First-principles data

Compound; Space group; Theory; Result; expt.
CsBI₄; Pnma; HSE06; theoretical Eg (direct) 3.51 eV; -
Mg₃MoN₄; P6₃mc; HSE06; theoretical Eg (direct) 4.38 eV; -
Ba₂PdHfO₆; Fm3̄m; HSE06; theoretical Eg (direct) 2.90 eV; -
CuGa₂RhS₅; P1; r2SCAN+rVV10; theoretical Eg (direct) 1.14 eV; -
SnIrTeSe₆; P3̄1m; r2SCAN+rVV10; theoretical Eg (direct) 0.88 eV; -
Mn3PdF8; R-3; HSE06; "theoretical Eg (direct) 2.91 eV; mass density 4.78 g/cm³"; -
BaRuF5; P21/c; HSE06; theoretical Eg (direct) 1.89 eV; -
ordered Mg₀.₅Zn₀.₅Fe₂O₄; R3m; r2SCAN+U; theoretical Eg (direct) 2.30 eV; -
MgScSbO₅; P1̄; r2SCAN+rVV10; theoretical Eg (direct) 4.22 eV; -
Tl₅Y₃S₁₂; C2/m; HSE06; theoretical Eg (direct) 1.14 eV; -
ordered Cs₁.₅Li₀.₅AgBi; C2/m; HSE06; "theoretical Eg (direct) 1.79 eV; theoretical Eg^SOC 1.24 eV"; -
LuMgHf₂O₅N; P2₁; r2SCANh; "theoretical Eg (direct) 5.19 eV; theoretical Eg^SOC 5.13 eV; mass density 9.30 g/cm³; E_hull (compound itself excluded from the hull) 120 meV per atom"; -
PdSc₂O₄; P2/c; r2SCAN; theoretical Eg (direct) 1.29 eV; -
Bi2ZnZrO6; P21; r2SCAN; theoretical Eg (direct) 3.57 eV; -
LaTaReO₆; P4̄n2; HSE06; theoretical Eg (direct) 1.78 eV; -
Al4Si2C5; R-3m; HSE06; theoretical Eg (direct) 2.51 eV; -
Cu3GaSe3; Cm; HSE06; theoretical Eg (direct) 0.18 eV; -
MgV2Se4; P-3m1; r2SCAN+rVV10; theoretical Eg (direct) 0.40 eV; -
KMgAs; P4/nmm; HSE06; "theoretical Eg (direct) 2.07 eV; theoretical Eg^SOC 1.94 eV"; -
Tl₃In₂O₅(OH)₅; Pmn2₁; HSE06; "theoretical Eg (direct) 1.85 eV; theoretical Eg^SOC 1.82 eV"; -
Ca₅(BO₃)₃F; Cm; HSE06; theoretical Eg (direct) 6.04 eV; -
AlF3; P41212; HSE06; theoretical Eg (direct) 8.66 eV; AlF3 (R-3c): band gap 11.0 eV (approximate value)
Ag2CdGeTe2Se2; C2; HSE06; theoretical Eg (direct) 0.79 eV; -
CuMgFeRuO₆; P1; HSE06; theoretical Eg (direct) 2.36 eV; -
NaAgCuAuS₂; I4̄m2; r2SCAN; theoretical Eg (direct) 1.40 eV; -
cotunnite HfO₂; -; HSE06; "theoretical Eg (direct) 4.98 eV; theoretical Eg^SOC 4.92 eV"; "HfO2 (monoclinic, P21/c): band gap 5.8 eV; HfO2 (phase not stated): smallest direct gap 5.9 eV"
YFeInGaN4; Pmn21; r2SCAN; theoretical Eg (direct) 0.21 eV; -
CoF3; C2/m; HSE06; "theoretical Eg (direct) 4.14 eV; mass density 3.64 g/cm³; E_hull (compound itself excluded from the hull) -163 meV per atom"; CoF3 (phase not stated): density 3.88 g/cm³ (hexagonal crystals)
Ra₂SiO₄; Pnma; HSE06; "theoretical Eg (direct) 5.83 eV; mass density 7.53 g/cm³; E_hull (compound itself excluded from the hull) -76 meV per atom"; -
Cr₃OsO₆F₂; P2₁2₁2; HSE06; theoretical Eg (direct) 2.10 eV; -
NiAs2S4; P21/m; r2SCAN+rVV10; theoretical Eg (direct) 0.70 eV; -
CoIBr; I2₁2₁2₁; HSE06; theoretical Eg (direct) 3.41 eV; -